Computed values

formula; theory; result
monoclinic niobium pentoxide (100)/cubic cobalt aluminate (111); r²SCAN+rVV10 with HSE06 band edges; "valence offset (film less substrate) -2.33 eV; conduction offset (film less substrate) -3.31 eV"
scandium (0001) deposited on bixbyite-type scandium oxide (110); r²SCAN+rVV10; spacing 1.09 Å